DFT results

cubic Li3Mn4Co5Ge4 (P-43m, cubic); DFT (PBE); total magnetic moment per atom: 0.91 μ_B/atom
Ag3BiS3 (P-1); DD-r2SCANH with spin-orbit coupling; calculated VBM–CBM gap: 1.52 eV
La2Ru3Rh (R-3m); DFT (PBEsol); calculated VBM–CBM gap: 0.00 eV
spinel LiV2O4, element: Li; r2SCAN meta-GGA; average Li insertion potential: 2.06 V